formula  space group  functional  result
Gd2CoSi2  C2/m  r²SCAN  plasma frequency 2.22 eV; rms Fermi velocity 2.48 ×10⁵ m/s; resistivity times mean free path 27.3 ×10⁻¹⁶ Ω m²; lowest plasma frequency 1.66 eV; highest plasma frequency 2.79 eV; resistivity times mean free path along best axis 18.7 ×10⁻¹⁶ Ω m²
IrPdPt6  P4/mmm  r²SCAN  plasma frequency 6.28 eV; rms Fermi velocity 4.05 ×10⁵ m/s; resistivity times mean free path 5.84 ×10⁻¹⁶ Ω m²; lowest plasma frequency 5.33 eV; highest plasma frequency 6.70 eV; resistivity times mean free path along best axis 5.30 ×10⁻¹⁶ Ω m²
Cr5Mn  C2/m  r²SCAN  plasma frequency 2.49 eV; rms Fermi velocity 2.38 ×10⁵ m/s; resistivity times mean free path 20.2 ×10⁻¹⁶ Ω m²; lowest plasma frequency 2.20 eV; highest plasma frequency 2.66 eV; resistivity times mean free path along best axis 16.2 ×10⁻¹⁶ Ω m²
Sr6PtAu2  Pnnm  r²SCAN  plasma frequency 1.45 eV; rms Fermi velocity 3.08 ×10⁵ m/s; resistivity times mean free path 79.1 ×10⁻¹⁶ Ω m²; lowest plasma frequency 1.29 eV; highest plasma frequency 1.68 eV; resistivity times mean free path along best axis 59.8 ×10⁻¹⁶ Ω m²
Ni3CuC  Pm-3m  r²SCAN  plasma frequency 3.46 eV; rms Fermi velocity 2.96 ×10⁵ m/s; resistivity times mean free path 13.3 ×10⁻¹⁶ Ω m²; spin polarisation of current 33 %
zeta-Cu10Sb3  -  r²SCAN  plasma frequency 3.52 eV; rms Fermi velocity 5.54 ×10⁵ m/s; resistivity times mean free path 24.3 ×10⁻¹⁶ Ω m²; lowest plasma frequency 2.90 eV; highest plasma frequency 4.51 eV; resistivity times mean free path along best axis 15.8 ×10⁻¹⁶ Ω m²
Zr5CdPb3  P63/mcm  r²SCAN  plasma frequency 2.61 eV; rms Fermi velocity 3.06 ×10⁵ m/s; resistivity times mean free path 23.5 ×10⁻¹⁶ Ω m²; lowest plasma frequency 1.72 eV; highest plasma frequency 3.81 eV; resistivity times mean free path along best axis 11.8 ×10⁻¹⁶ Ω m²
SrNi4P2  R-3m  r²SCAN  plasma frequency 4.34 eV; rms Fermi velocity 4.51 ×10⁵ m/s; resistivity times mean free path 12.8 ×10⁻¹⁶ Ω m²; lowest plasma frequency 0.80 eV; highest plasma frequency 5.29 eV; resistivity times mean free path along best axis 8.76 ×10⁻¹⁶ Ω m²
MoPd2Au  P4/mmm  r²SCAN  plasma frequency 6.39 eV; rms Fermi velocity 6.67 ×10⁵ m/s; resistivity times mean free path 8.79 ×10⁻¹⁶ Ω m²; lowest plasma frequency 5.02 eV; highest plasma frequency 6.97 eV; resistivity times mean free path along best axis 7.41 ×10⁻¹⁶ Ω m²
Pd3ScS4  Pm-3n  r²SCAN  plasma frequency 2.68 eV; rms Fermi velocity 2.96 ×10⁵ m/s; resistivity times mean free path 23.4 ×10⁻¹⁶ Ω m²
TaNiP  Pnma  r²SCAN  plasma frequency 2.25 eV; rms Fermi velocity 4.43 ×10⁵ m/s; resistivity times mean free path 44.6 ×10⁻¹⁶ Ω m²; lowest plasma frequency 2.16 eV; highest plasma frequency 2.32 eV; resistivity times mean free path along best axis 43.2 ×10⁻¹⁶ Ω m²
La2Ir3Ga  R-3m  r²SCAN  plasma frequency 3.63 eV; rms Fermi velocity 5.07 ×10⁵ m/s; resistivity times mean free path 20.4 ×10⁻¹⁶ Ω m²; lowest plasma frequency 3.56 eV; highest plasma frequency 3.67 eV; resistivity times mean free path along best axis 20.0 ×10⁻¹⁶ Ω m²